Ti diffusion along the coincidence interface of Mo(001) with TiN(001), periodic interface cell with 8:9 surface cells, 45° between the lattices, TiN strain -0.7% × -0.7% by r2SCAN (remark: this method missed its lab check; an idealized interface) => excess energy of Ti on a substitutional site over the most favorable Ti configuration there 0.00 eV, energy of the Ti_Mo–V_Mo pair relative to the most stable Ti state there 0.57 eV, excess energy of interstitial or interstitialcy Ti over the most favorable Ti state there 2.01 eV
Ti diffusion along the coincidence interface of Ru(0001) with Ti-terminated TiN(111), periodic interface cell with 16:13 surface cells, 13.9° between the lattices, TiN strain 0.3% × 0.3% by RPBE (remark: the same calculation in r2SCAN missed its lab check; an idealized interface) => excess energy of Ti on a substitutional site over the most favorable Ti configuration there 0.00 eV, energy of the Ti_Ru–V_Ru pair relative to the most stable Ti state there 1.54 eV